formula	space group	system	functional	remark	work function [eV]
WTa4Se10	-	Bi-for-Ta substitution (site 4 of 4) in a sheet, 1/8 substitution	rMS-RPBEl	-	5.27
ScPdGa	Pnma	(001) surface, 11.2 Å film	HSE06	-	4.42
(11-20) AuSrAs surface	P-6m2, hexagonal	slab thickness = 11.0 Å	HSE06	doubtful: this k-mesh is coarse for a metal	3.68
Nb2VC2	-	(001) film, about 11 Å thick (on the ordered crystal's own axes)	PBEsol	-	3.29
(0 1 0) BiRhSr surface	P21/m, monoclinic	slab thickness = 4.5 Å	PBEsol	-	3.23
(0 1 0) SnNiCuAg surface	Ama2, orthorhombic	slab thickness = 4.5 Å	TASK	-	4.19
(1 1 0) In5Ag surface	P4/mmm, tetragonal	slab thickness = 6.9 Å	PBEsol	-	4.11
HfNb5C4	C2/m	(100) surface, 6.6 Å film	r2SCAN	-	4.09